First-principles data

| compound | symmetry | method | Debye mean of the sound speeds [km/s] | highest sound speed in any direction [km/s] | lowest sound speed in any direction [km/s] | acoustic impedance of a polycrystal [MRayl] | least lattice thermal conductivity at 300 K by Cahill's model [W/(m K)] |
|---|---|---|---|---|---|---|---|
| Cl2HLi | Pmn21, orthorhombic | r2SCAN | 2.69 | 4.61 | 1.81 | 7.8 | 0.71 |